- Cs-Au-Bi compound Cs₂AuBi (space group Cmcm, #63): PET-OMat-S (machine-learned potential) E_form -0.45 eV atom⁻¹
- Mn-Fe-Pt-Ni compound Mn₄FePtNi₄ (space group P4mm, #99): r²SCAN E_form -0.26 eV atom⁻¹